Task: estimate the vdW-DF-C09 result for a tetragonal MnPdAl₂(110) slab (space group P4/mmm, #123) (8.0 Å film).
Answer: magnetic moment 0.66 μB per atom

Q: What does PBEsol give for monoclinic CrMo₃B₄ (space group Cm, #8)?
A: The formation energy is -0.53 eV per atom.

Q: What does r²SCAN give for the point defect As_Se (next to 3 Cr and 1 Mn) in tetragonal AgCr₄MnSe₈ (space group I-4m2, #119) (1 in 16)?
A: The density of states within about 0.4 eV of the Fermi level is 0.264 states/eV per atom, the spin polarisation near the Fermi level is 64.97 %, the net spin moment of the cell is 31 μB and the largest spin moment on one atom is 4.295 μB.

Task: estimate the HSE06 result for a hexagonal Mg₃Y₃CuGe₂(10-10) slab (space group P-62m, #189) (18.6 Å film) (remark: doubtful: it includes the strain energy of another functional's geometry).
Answer: surface energy 1.29 J/m²

Q: What does r²SCAN give for a thin film exposing the (001) face of CaSn₂Te₃ (about 13 Å thick ({110} on the underlying cubic axes), with S for the outermost Te)?
A: The electron affinity is 4.24 eV.

Q: What does r²SCAN give for an orthorhombic NaSr₃Sb₂H(100) slab (space group Immm, #71) (9.4 Å film)?
A: The electron affinity is 2.10 eV.

Task: estimate the HSE06 result for the point defect W_Ti in L12 TiPt₃ (space group Pm-3m, #221) (1 in 8) (remark: doubtful).
Answer: density of states within about 0.4 eV of the Fermi level 0.561 states/eV per atom

Q: What does LDA give for a tetragonal CoNi₂Cu(110) slab (space group P4/mmm, #123) (3.5 Å film)?
A: The work function is 4.87 eV.

Task: estimate the PBEsol result for a tetragonal InSn₃Se₄(110) slab (space group P4/mmm, #123) (5.9 Å film).
Answer: surface energy 0.19 J/m²

Q: What does HSE06 give for orthorhombic MnAl₂ (space group Fddd, #70)?
A: The density of states within about 0.2 eV of the Fermi level is 0.400 states/eV per atom, the spin polarisation near the Fermi level is -49.48 % and the largest spin moment on one atom is 3.129 μB.

Task: estimate the EV93 result for orthorhombic NbMo₂ReS₈ (space group Pmm2, #25).
Answer: density of states within about 0.4 eV of the Fermi level 0.408 states/eV per atom

Q: What does r²SCAN give for monoclinic Pb₃Hg₃SeTe₂S₃ (space group Cm, #8)?
A: The energy of mixing from Pb3Hg3SeTe5 and Pb3Hg3SeS5 in the Cm structure is 35.62 meV/atom.